Simulation summary

At the DFT (r2SCAN) level, neutral antisite Pt on the Y sublattice in Y₂PtN₂ (I4/mmm) (cell size N_atoms = 25) shows a density of states within about 0.4 eV of the Fermi level of 0.330 states/eV per atom.

According to hybrid DFT (HSE06), Ru substituting for Cu in CaCuO2 (P4/mmm) (1 in 8) has a density of states within about 0.4 eV of the Fermi level of 0.136 states/eV per atom, a spin polarisation near the Fermi level of -69.84 % and a net spin moment of the cell of 3.342 μB.

According to DFT (r2SCAN), vanadium on the Mn site in Mn₂FeGaN (P4/mmm) (1/12 substitution) has a density of states within about 0.4 eV of the Fermi level of 0.733 states/eV per atom, a spin polarisation near the Fermi level of -30.35 %, a net spin moment of the cell of 39.42 μB and a largest spin moment on one atom of 2.816 μB.

At the hybrid DFT (HSE06) level, a neutral N interstitial in HfNb2VN4 (P3m1) (32-atom cell) shows a density of states within about 0.4 eV of the Fermi level of 0.232 states/eV per atom.

According to DFT (PBEsol), Nb on the Ti site (8-fold site) in Ti₅CuSb₃ (P6₃/mcm) (1/20 substitution) has a density of states within about 0.4 eV of the Fermi level of 0.720 states/eV per atom.

At the HISS level, Hf₄TaNb₃N₈ (Pm) shows a density of states within about 0.4 eV of the Fermi level of 0.165 states/eV per atom.

According to vdW-DF, La8SbP3Te4 (R-3m) has a density of states within about 0.4 eV of the Fermi level of 0.453 states/eV per atom.

At the EV93 level, Ni on the Co site in Mn₆CoPt (P4/mmm) (1/4 substitution) shows a density of states within about 0.4 eV of the Fermi level of 1.330 states/eV per atom, a spin polarisation near the Fermi level of 8.93 %, a net spin moment of the cell of 15.32 μB and a largest spin moment on one atom of 2.112 μB.